DFT results

thermal ALD growth of Rh on the Rh(111) surface with (η5-C5H5)Rh(η4-C4H6), NH3 and H2 pulsed in that order, doses: 10 Pa for 2 s then 100 Pa for 10 s then 100 Pa for 10 s, with 5 s purges by a mean-field microkinetic model on RPBE//rev-vdW-DF2 (worse than guessing on published processes) (remark: this model missed its lab check; the precursor already loosens a ligand as it lands; the model has no sink for the precursor's carbon, so any that stays limits growth; no sign that the precursor is stable; near this end, a gap in growth may be false, as a full layer can jam in the model) => maximum ALD window temperature in a 50–400 °C scan 75 °C
thermal ALD of Ru on Ru(0001) using Ru(CH2CHCHCH2)(CO)3 and O2, doses: 10 Pa for 2 s then 100 Pa for 10 s, with 5 s purges by a mean-field microkinetic model on optB88-vdW//rev-vdW-DF2 (worse than guessing on published processes) (remark: this model missed its lab check; the precursor already loosens a ligand as it lands; the model has no sink for the precursor's carbon, so any that stays limits growth; no sign that the precursor is stable) => maximum ALD window temperature in a 50–400 °C scan 400 °C